According to DFT-r2SCAN, HfGe2 [Fddd] (with the lattice vectors of TiGe2) has an electronic density of states near the Fermi level (within about 0.2 eV) of 0.272 states/eV per atom, a polarization-averaged intraband plasma energy of 6.105 eV and a ρ × λ (directional average) of 12.62 10⁻¹⁶ Ω m².
According to DFT (LDA), Cd3ZnS3Te [Pm] has a transverse elastic wave velocity in the polycrystal of 1.945 km/s and an elastic Debye temperature θD of 222.8 K.
According to DSH, CaBi2O6 [P-31m] (+1% (0001) biaxial strain, out-of-plane dimension fixed) has a computed Eg^dir of 4.073 eV.
At the DFT-HSE06 level, Ti4Bi2Sb5As [Amm2] shows a formation enthalpy of -0.40 eV/atom.
At the DFT (LDA) level, ScBiV2O8 [I-4m2] shows a mean atomic volume of 12.4 A^3/atom.
At the DFT-PBEsol level, Al3As2Sb [P3m1] (remark: doubtful) shows an ε(0) of 12.4.
According to WC, VWP2 [P-3m1] has a computed energy band gap of 0.00 eV.
According to DFT-PBEsol, K2NaAuO [P4/mmm] has a lowest zone-centre optic mode frequency (negative when imaginary) of 23.98 1/cm.